Calculations on subsurface interstitial O under the Si-terminated NiSi2(111) surface (the most weakly bound atom of an adsorbed layer of 5.9 O atoms/nm² (3 per cell), with the others left on the surface, most stable site up to 2.58 Å deep) with r2SCAN+rVV10 on rescaled rev-vdW-DF2 geometries (remark: the same calculation in rev-vdW-DF2 missed its lab check on pure metals; the layer reconstructs the surface, and other reconstructions may be lower; a whole plane shifted sideways, so it may depend on the slab's size; reference state: metastable, as a structure with a displaced host atom lies lower) yield a ΔE relative to on-surface O of 1.16 eV.

With r²SCAN, we obtain for InGaZnO4 in the R3m structure with 25% Al occupancy of the Zn positions (dopant density 3.1×10²¹ cm⁻³) (undoped r2SCAN cell shape and volume, crystal with Ga layers distinct from Zn layers, periodically placed neutral dopants) (remark: not checked against measurements) an average relative lattice constant change expected on relaxing the supercell of 0.037 %, a relative change in lattice parameter c on relaxing the cell of -0.323 %, a relative change in lattice parameter perpendicular to c at zero stress of 0.217 %, a doping-induced linear strain coefficient β (ε = βN) of 0.12 Å3 and a computed energy gap change attributable purely to doping-induced lattice strain of 0.005 eV.

With ωB97M-V//PBE0-D3(BJ), we obtain for the gas-phase reaction TeMe2 + NH3 → TeMe(NH2) + CH4 (remark: not checked against measurements; the barrier from the reactants' complex may be much higher) a ΔH^‡ at 298 K for one step, referenced to isolated reactants of 280.3 kJ mol⁻¹, a Δ‡G (one step, 298 K, 1 bar, from separated reactants) of 324 kJ mol⁻¹, a Δ‡G (one step, 500 K, 1 bar, from separated reactants) of 354 kJ mol⁻¹ and a Δ‡G (one step, 700 K, 1 bar, from separated reactants) of 382 kJ mol⁻¹.

With RPBE//rev-vdW-DF2, we obtain for SiIN(C(CH3)(NCH(CH3)2))(CH(CH3)2) adsorbed on Si-terminated CoSi2(111) (remark: the same calculation in rev-vdW-DF2 missed its lab check) an E_f vs. CH4(g), NH3(g), SiH4(g), HI(g) and H2(g) of 7.48 eV.

Calculations on monoclinic (P21/c) ZrO2 with Ti on 6.25% of the cation sites (clamped to the polar phase's (111) plane at -1% biaxial strain, in its own lowest orientation, one quasi-random Zr30Ti2O64 cell) with HSE06 on r2SCAN+rVV10 geometries (remark: not checked against measurements; the monoclinic phase is strongly distorted) yield a computed band gap (counting any defect levels) of 5.07 eV.

Calculations on a slab model of the orthorhombic Pca21 ZrO2 (010) surface (free-standing, 6 cation layers) (polarization along c, NH substituted for O on both surfaces, 2 per surface per 27 Å² cell) with r2SCAN+rVV10 (remark: not checked against measurements) yield an average Bader charge on the cations of cation plane 1, counting inwards from the surface (mean of the two sides) of 2.51 e, an average Bader charge on the cations of cation plane 2, counting inwards from the surface (mean of the two sides) of 2.63 e and an average Bader charge on the cations of cation plane 3, counting inwards from the surface (mean of the two sides) of 2.68 e.

With rev-vdW-DF2, we obtain for the band of the rock of CH3 bonded to C (mixed with the C-C stretch of CH2 bonded to C and Si; skeletal bend at Si bonded to C, two Cl and O; the lower in wavenumber of 2 such; one mode per cell) at the reacting site after the step O-H* + Si(nPr)Cl3 → O-Si(nPr)Cl2* + HCl on α-cristobalite SiO2(101) with 4.9 single silanols per nm² (1.6 nm² cell) (remark: not checked against measurements; the product may have lower forms) an I_IR per cell (E ⊥ surface) of 0.0 km/mol.

Calculations on the initial uptake of bis(ethylcyclopentadienyl)ruthenium after the inhibitor bis(dimethylamino)dimethylsilane (100 Pa; a full layer wherever it stays) on clean Co(0001) vs. SiOCH modelled as methylated a-SiO2 with 2.8 Si-CH3/nm² and 1.4 OH/nm² (precursor partial pressure 10 Pa) with transition-state theory on r2SCAN+rVV10 (no better than guessing on published processes) (remark: this method missed its lab check on sticking probabilities; first steps on ideal surfaces, not a film's selectivity; one patch of a glass that a learned potential made; the slab may have a lower form; this approach missed its lab check on selectivity; uptake on Co(0001) may be too high; uptake on SiOCH may be too high) yield a log10 of the ratio of the uptake rate on Co(0001) to that on SiOCH at 150 °C of 28.1, a log10 of the ratio of the uptake rate on Co(0001) to that on SiOCH at 250 °C of 22.7 and a log10 of the ratio of the uptake rate on Co(0001) to that on SiOCH at 350 °C of 19.1.

With r2SCAN-D4//PBE0-D3(BJ), we obtain for the gas-phase reaction HfCl3(NEtMe) → HfHCl3 + MeN=CHMe (remark: not checked against measurements; the saddle lies below the separated products) a one-step enthalpy of the transition state relative to the reactants at 298 K of 173.1 kJ mol⁻¹.

With r2SCAN+rVV10, we obtain for vacancy-compensated Mg-doped Hf0.5Zr0.5O2 in the antipolar Pbca structure, 3.12% Mg on cation sites, 1.56% V_O on O sites (on a (111) polar-phase template at 0% epitaxial strain, in its own energetically favored orientation, one Zr16Hf15MgO63 quasirandom configuration) an average Bader charge of Mg of 1.77 e, an average Bader charge of Hf of 2.73 e, an average Bader charge of Zr of 2.69 e and an average Bader charge of O of -1.36 e.

With transition-state theory on rev-vdW-DF2//r2SCAN+rVV10, we obtain for RuO4 adsorbed on a-Si3N4 surface at coverages of 4.3 nm⁻² for F and 4.3 nm⁻² for NH (surface cell area 1.16 nm²) (remark: not checked against measurements; one patch of a glass that a learned potential made; the slab has a lower form) an Arrhenius activation energy of molecular desorption at 250 °C of 0.36 eV, a base-10 logarithm of the rate constant for desorption of the intact molecule in s⁻¹ at 150 °C of 10.9, a base-10 logarithm of the rate constant for desorption of the intact molecule in s⁻¹ at 250 °C of 11.8, a base-10 logarithm of the rate constant for desorption of the intact molecule in s⁻¹ at 350 °C of 12.3 and a base-10 logarithm of the rate constant for desorption of the intact molecule in s⁻¹ at 450 °C of 12.7.

With LDA, we obtain for neodymium- and fluorine-doped TiO2 anatase (1 Nd in place of titanium and 1 F in place of oxygen in 8 formula units) (lowest-energy configuration found, relaxed at zero stress, space group Cm, ideal anatase axes a ≤ b, single domain, clamped, 0 K) (remark: the same calculation in r2SCAN+rVV10 missed its lab check; a very soft mode makes the permittivity uncertain along one axis; functionals disagree over twofold along one direction; the cell is polar, so this may be a frozen ferroelectric's response) an avg. static dielectric constant κ of 45.5, a static dielectric constant ε_0 in the a direction of 31.8, an ε_b(0) of 80.5 and a static dielectric constant along c of 24.4.

With HSE06 on r2SCAN geometries, we obtain for a Zn atom (bonded to 4 O at 1.91 to 2.13 Å) in amorphous indium gallium zinc oxide with an atomic ratio of In:Ga:Zn = 10:1:1 (defect-free, melt-quenched sample 1) (remark: such values missed their lab check; a learned potential made the glass) an electric quadrupole interaction constant C_Q(⁶⁷Zn) of 29.0 MHz.

Calculations on a Hf atom (bonded to 7 O at 2.05 to 2.27 Å; 2.6 Å from the defect's centre; 1.0 Å into the monoclinic HfO2 from the interface) at an O vacancy with added 2 H (charge +4; 0.9 Å into the amorphous SiO2 from the interface) in a stack of monoclinic HfO2(001) on amorphous SiO2 with r2SCAN ΔSCF on HSE06 geometries (remark: atoms' shifts narrowly missed their lab check; one small model of the interface; includes a wider rearrangement of the stack; atoms move off their sites; the passivant doesn't stay bonded at the defect; the defect has rebonded away from its first site; the frozen core made Hf's shifts 21% too large in test molecules) yield a Hf 4f chemical shift relative to the same atom in the absence of the defect of 0.97 eV.

With B2GP-PLYP-D3(BJ)//ωB97X-D3(BJ), we obtain for the gas-phase dissociative ionization e⁻ + InMe2(dmp) → InMe2 + dmp⁺ (rearranged) + 2 e⁻ (dmp: 3-dimethylaminopropyl) (remark: not checked against measurements) a 0 K thermochemical limit for the reaction of 8.19 eV.

Calculations on the surface reaction Al(CH3CH(CH2)CH3)2Br(ads) → Al(CH3CH(CH2)CH3)2(ads) + Br(ads) on Al3Ti(110) with Al termination with RPBE//rev-vdW-DF2 (remark: this method puts whole depositions too far uphill) yield a ΔE of reaction with adsorbates at infinite separation of -0.26 eV.